compound, symmetry, system, theory, result
ruthenium zirconium nitride RuZrN2, P-6m2, -, PW91, heat of formation -0.4 eV per atom
niobium selenide NbSe2, -, "two-dimensional crystal, in-plane strain: +1.5%, biaxial", PBE, average distance from each atom to its closest neighbor 2.628 Å; vertical distance between the top and bottom atoms 3.323 Å; shortest Nb–neighbor distance in the first coordination shell 2.628 Å; d_max from Nb to its first coordination shell 2.628 Å